Calculated properties

Task: estimate the r2SCAN+rVV10 result for the reaction Si-O + H2 → Si-H + H-O of one molecule with one Si-O bond in borophosphosilicate glass (BPSG) with 3 B and 2 P atoms per 14 Si atoms (Si$_{28}$B$_{6}$P$_{4}$O$_{75}$ cell) (encounter complex before reaction at one typical 1.62 Å bond, first shell of attacked Si: 4 O, of departing O: 2 Si, angle at O 136°) (remark: the glass is a bond-switching model).
Answer: distance from the attacked Si to the leaving O 1.62 Å, distance from the attacked Si to the molecule's attacking H 3.13 Å, distance from the molecule's attacking H to the transferred H 0.74 Å and distance from the leaving O to the transferred H 3.04 Å

Q: What does r2SCAN+rVV10 give for the reaction Si-OH + HCl → Si-Cl + H2O of one molecule with one Si-OH bond in amorphous SiO2 with one OH group to six Si (modelled as Si36O75H6) (at one 1.62 Å bond picked as typical, with the attacked Si bonded to 4 O, and the leaving O to 1 H and 1 Si at an angle of 114° to the bond, with the molecule beside it, before it reacts) (remark: the glass is a bond-switching model)?
A: The distance from the attacked Si to the leaving O is 1.64 Å, the distance from the attacked Si to the molecule's Cl is 3.80 Å, the distance from the molecule's Cl to the transferred H is 1.33 Å and the distance from the leaving O to the transferred H is 1.70 Å.

Task: estimate the r2SCAN+rVV10 result for the reaction Si-O + H2S → Si-SH + H-O of one molecule with one Si-O bond in organosilicate glass (SiCOH) with two methyl groups to three Si (modelled as Si27C18O45H54) (at one 1.63 Å bond picked as typical, with the attacked Si bonded to 3 O and 1 C, and the leaving O to 2 Si at an angle of 148° to the bond, with the molecule beside it, before it reacts) (remark: the glass is a bond-switching model).
Answer: distance from the attacked Si to the leaving O 1.63 Å, distance from the attacked Si to the molecule's S 3.73 Å, distance from the molecule's S to the transferred H 1.34 Å and distance from the leaving O to the transferred H 2.50 Å

Task: estimate the r2SCAN+rVV10 result for the reaction Si-O + HBr → Si-Br + H-O of one molecule with one Si-O bond in CH$_{2}$-bridged OSG (SiCOH) with CH$_{2}$ at 25% of the bridging sites (modeled as Si$_{32}$C$_{16}$O$_{48}$H$_{32}$) (one 1.62 Å bond taken as typical, in a 144° Si–O–Si linkage with 4 O on the attacked Si and 2 Si on the leaving-group O, once the product has formed) (remark: the glass is a bond-switching model; the attacked bond doesn't fully break).
Answer: distance from the attacked Si to the leaving O 2.03 Å, distance from the attacked Si to the molecule's Br 2.30 Å, distance from the molecule's Br to the transferred H 3.66 Å and distance from the leaving O to the transferred H 0.99 Å

Q: What does r2SCAN+rVV10 give for the reaction Si-O + HF → Si-F + H-O of one molecule with one Si-O bond in amorphous SiO2 of ordinary density, built by bond switching (at one 1.61 Å bond picked as typical, with the attacked Si bonded to 4 O, and the leaving O to 2 Si at an angle of 141° to the bond, with the molecule beside it, before it reacts) (remark: the glass is a bond-switching model)?
A: The distance from the attacked Si to the leaving O is 1.60 Å, the distance from the attacked Si to the molecule's F is 3.14 Å, the distance from the molecule's F to the transferred H is 0.94 Å and the distance from the leaving O to the transferred H is 3.04 Å.

Q: What does r2SCAN+rVV10 give for the reaction Si-O + NH3 → Si-NH2 + H-O of one molecule with one Si-O bond in amorphous Si$_{2}$N$_{2}$O network (one 1.63 Å bond in a 120° Si–O–Si bridge, selected for low TS energy, attack at the Si center bearing 3 O and 1 N, leaving O shared by 2 Si, evaluated with the still intact molecule next to the bond) (remark: a learned potential made the glass)?
A: The distance from the attacked Si to the leaving O is 1.69 Å, the distance from the attacked Si to the molecule's N is 1.94 Å, the distance from the molecule's N to the transferred H is 1.03 Å and the distance from the leaving O to the transferred H is 2.45 Å.

Task: estimate the r2SCAN+rVV10 result for the reaction Si-O + NH3 → Si-NH2 + H-O of one molecule with one Si-O bond in fluorinated silica glass (SiOF) at 7 at.% F (simulated as Si$_{36}$F$_{8}$O$_{68}$) (at one 1.61 Å bond picked for a low transition state, with the attacked Si bonded to 1 F and 3 O, and the leaving O to 2 Si at an angle of 135° to the bond, in the product) (remark: the glass is a bond-switching model).
Answer: distance from the attacked Si to the leaving O 2.82 Å, distance from the attacked Si to the molecule's N 1.67 Å, distance from the molecule's N to the transferred H 3.01 Å and distance from the leaving O to the transferred H 0.97 Å

Task: estimate the r2SCAN+rVV10 result for the reaction Si-O + H2O → Si-OH + H-O of one molecule with one Si-O bond in amorphous ZrSiO$_{4}$ network (in the product state for a representative 1.58 Å Si–O bond, attacked Si coordinated by 4 O, leaving O by 1 Si and 1 Zr at 140° to the bond) (remark: a learned potential made the glass; other bonds change too; the attacked bond doesn't fully break).
Answer: distance from the attacked Si to the leaving O 1.86 Å, distance from the attacked Si to the molecule's O 1.72 Å, distance from the molecule's O to the transferred H 2.68 Å and distance from the leaving O to the transferred H 0.97 Å

Q: What does r2SCAN+rVV10 give for the reaction Si-O + HBr → Si-Br + H-O of one molecule with one Si-O bond in amorphous phosphosilicate with a 1:8 phosphorus-to-silicon atom ratio (represented by Si$_{32}$P$_{4}$O$_{74}$) (at one 1.63 Å bond picked for a low product, with the attacked Si bonded to 4 O, and the leaving O to 2 Si at an angle of 137° to the bond, at the transition state) (remark: the glass is a bond-switching model)?
A: The distance from the attacked Si to the leaving O is 1.79 Å, the distance from the attacked Si to the molecule's Br is 2.69 Å, the distance from the molecule's Br to the transferred H is 2.27 Å and the distance from the leaving O to the transferred H is 1.02 Å.

Task: estimate the r2SCAN+rVV10 result for the reaction Si-O + H2O → Si-OH + H-O of one molecule with one Si-O bond in amorphous Al$_{2}$SiO$_{5}$ network (encounter complex before reaction at one typical 1.6 Å bond, first shell of attacked Si: 4 O, of departing O: 2 Si, angle at O 137°) (remark: a learned potential made the glass; other bonds change too).
Answer: distance from the attacked Si to the leaving O 1.60 Å, distance from the attacked Si to the molecule's O 2.90 Å, distance from the molecule's O to the transferred H 1.04 Å and distance from the leaving O to the transferred H 2.91 Å

Task: estimate the r2SCAN+rVV10 result for the reaction Si-O + NH3 → Si-NH2 + H-O of one molecule with one Si-O bond in amorphous carbon-doped silicon oxide (SiCOH) with a methyl/Si molar ratio of unity (represented by Si$_{22}$C$_{22}$O$_{33}$H$_{66}$) (product structure for one 1.62 Å bond taken as typical, between an attacked Si with 3 O and 1 C nearest neighbours and a leaving O with 2 Si at 150° to the bond) (remark: the glass is a bond-switching model).
Answer: distance from the attacked Si to the leaving O 3.20 Å, distance from the attacked Si to the molecule's N 1.71 Å, distance from the molecule's N to the transferred H 3.54 Å and distance from the leaving O to the transferred H 0.97 Å

Q: What does r2SCAN+rVV10 give for the reaction Si-O + HF → Si-F + H-O of one molecule with one Si-O bond in amorphous SiOCN with 11% H (modelled as Si40O40N18C10H14) (at one 1.63 Å bond picked for a low transition state, with the attacked Si bonded to 4 O, and the leaving O to 2 Si at an angle of 144° to the bond, in the product) (remark: the glass is a bond-switching model)?
A: The distance from the attacked Si to the leaving O is 2.85 Å, the distance from the attacked Si to the molecule's F is 1.59 Å, the distance from the molecule's F to the transferred H is 2.59 Å and the distance from the leaving O to the transferred H is 0.97 Å.

Q: What does r2SCAN+rVV10 give for the reaction Si-O + NH3 → Si-NH2 + H-O of one molecule with one Si-O bond in organosilicate glass (SiCOH) with one methyl group to three Si (modelled as Si30C10O55H30) (at one 1.61 Å bond picked as typical, with the attacked Si bonded to 4 O, and the leaving O to 2 Si at an angle of 132° to the bond, with the molecule beside it, before it reacts) (remark: the glass is a bond-switching model)?
A: The distance from the attacked Si to the leaving O is 1.61 Å, the distance from the attacked Si to the molecule's N is 4.03 Å, the distance from the molecule's N to the transferred H is 1.02 Å and the distance from the leaving O to the transferred H is 3.18 Å.

Task: estimate the r2SCAN+rVV10 result for the reaction Si-O + NH3 → Si-NH2 + H-O of one molecule with one Si-O bond in H-free a-SiO_xC_y with 9 at.% C (cell composition Si$_{42}$C$_{10}$O$_{64}$) (at one 1.68 Å bond picked for a low transition state and for a low product, with the attacked Si bonded to 3 O and 1 C, and the leaving O to 2 Si at an angle of 125° to the bond, in the product) (remark: the glass is a bond-switching model).
Answer: distance from the attacked Si to the leaving O 3.50 Å, distance from the attacked Si to the molecule's N 1.72 Å, distance from the molecule's N to the transferred H 1.63 Å and distance from the leaving O to the transferred H 1.00 Å

Q: What does r2SCAN+rVV10 give for the reaction Si-O + HF → Si-F + H-O of one molecule with one Si-O bond in amorphous MgSiO$_{3}$ network (at one 1.62 Å bond picked as typical, with the attacked Si bonded to 4 O, and the leaving O to 1 Si and 2 Mg at angles of 98° and 130° to the bond, with the molecule beside it, before it reacts) (remark: a learned potential made the glass; other bonds change too)?
A: The distance from the attacked Si to the leaving O is 1.61 Å, the distance from the attacked Si to the molecule's F is 3.99 Å, the distance from the molecule's F to the transferred H is 1.16 Å and the distance from the leaving O to the transferred H is 3.78 Å.

Q: What does r2SCAN+rVV10 give for the reaction Si-O + H2O → Si-OH + H-O of one molecule with one Si-O bond in borosilicate glass with an atomic ratio B:Si = 4:15 (modeled as Si$_{30}$B$_{8}$O$_{72}$) (one 1.63 Å bond taken as typical, in a 124° Si–O–Si linkage with 4 O on the attacked Si and 2 Si on the leaving-group O, once the product has formed) (remark: the glass is a bond-switching model)?
A: The distance from the attacked Si to the leaving O is 3.61 Å, the distance from the attacked Si to the molecule's O is 1.61 Å, the distance from the molecule's O to the transferred H is 3.42 Å and the distance from the leaving O to the transferred H is 0.96 Å.